Computed values

BEEF-vdW predicts that tetragonal Cs2PbCl2At2 (I4/mmm) has an elastic modulus C13 of 4.16 GPa, an elastic modulus C33 of 19.43 GPa, an elastic modulus C44 of 2.32 GPa and a Poisson's ratio νH in the Hill approximation of 0.305. DFT-HSE06 predicts that cubic ZrNbRu2 (Fm-3m) has a heat of formation of -0.58 eV per atom. HSE12 predicts that trigonal TiMoC (P31m) has a calculated Eg of 0.00 eV. HSE06+D3(BJ) predicts that Ge3S4Se2 (P3m1) has a lowest optical phonon frequency at Γ (imaginary shown as negative) of 27.24 cm-1. DD-r2SCANH gives tetragonal Rb2CdZrO4 (I-4) (keeping the K2CdZrO4 lattice) a calculated Eg of 5.94 eV. MACE-MPA-0 (machine-learned potential) gives tetragonal AlLa2 (P4/mmm) a mean atomic volume of 30.5 Å³ per atom. r2SCAN+D3(BJ)-ATM predicts that monoclinic K2HfCl2I4 (C2/m) has a heat of formation of -1.84 eV per atom. DFT-HSE06 predicts that InAl6N7 (R3m) has a calculated min. direct gap of 2.532 eV. DFT (LDA) predicts that LiY4Zn2Al (R-3m) has a mean density of states in a window of roughly ±0.2 eV centred on EF of 1.079 states/eV per atom. rev-vdW-DF2 gives tetragonal GaVO4 (I4_1/amd) (under an applied pressure of 6 GPa) a mean atomic volume of 10.7 Å³ per atom. r2SCAN+rVV10 gives rhombohedral Ge3S2SeTe3 (R3) a lowest optical phonon frequency at Γ (imaginary shown as negative) of -67.87 cm-1. PET-OMAD-S (machine-learned potential) predicts that tetragonal Ti2Pt (I4/mmm) (remark: without LO-TO splitting) has a maximum zone-center phonon frequency (no LO-TO splitting) of 327 cm-1.